According to PBEsol, S substituting for N in Fe6Ga2N [P4/mmm] (1 in 4) has a ΔE_sub of 2.2 eV. According to r2SCAN+rVV10, As substituting for Se in Mg2ZnSSe2 [Cmc21] (1 in 16) has a computed maximum bandgap in the neighbourhood of the Fermi energy of 1.910 eV and a computed energy gap between occupied and unoccupied states of 0.772 eV. At the r2SCAN+D3(BJ) level, a 2D sheet of InBi2Te4 [R-3m] (1 layer) shows a WF of 4.7 eV. At the PET-MAD-S 1.6+D3(BJ) (machine-learned potential) level, Ba2SrAu2Zn2As4 [C2/m] shows a mean atomic volume of 25 Å³ per atom. At the r2SCAN level, a ruthenium-on-niobium substitution (Ru_Nb) in BaNb2O6 [Pbam] (1 in 8) shows a total magnetic moment per cell of 3 μ_B and a highest spin magnetic moment among all atomic sites of 1.657 μ_B. According to HSE06, Mn4GaAl (100) [Cmmm] (5.8 Å film) has a net magnetic moment μ of 2.5 μB per atom. At the r2SCAN level, Sc4Au3In (11-20) [R-3m] (9.6 Å film) shows an avg. NN distance rNN of 2.809 Å, a separation of the film's two opposite outermost atomic planes of 7.748 Å and a smallest interatomic separation of 2.747 Å. At the vdW-DF2 level, Ag7Cu2 (10-11) [R-3] (8.3 Å film) (remark: doubtful: it includes the strain energy of another functional's geometry) shows a surface formation energy of 0.8 J/m².